Calculated properties

aminated monoclinic HfO2(001), with 3.8 bridging NH2 and 3.8 bridging OH per nm², then modified (added HCl: 5.7 per nm²), recoil ejection of NH4 from the surface, kick to the intact NH₄ along the outward normal, no covalent anchoring, N sitting 0.54 Å lower than the highest atom, cell area 1.06 nm², 0 K; PBEsol on r2SCAN geometries (remark: not checked against measurements; it's an ion on the surface but leaves neutral, so this includes moving an electron); energy required to fully detach neutral NH₄ without re-optimisation of either fragment: 5.43 eV
initially bare TiN(100), then modified (added Cl: 16.8 per nm²), recoil ejection of TiCl3 from the surface, kick along the outward normal to the group TiCl3 as a whole, which has 3 Ti-Cl bonds to the surface and whose Ti lies 1.69 Å below the highest atom, 0.71 nm² cell at 0 K; r2SCAN+rVV10 on r2SCAN geometries (remark: not checked against measurements); energy required to fully detach neutral TiCl₃ without re-optimisation of either fragment: 3.38 eV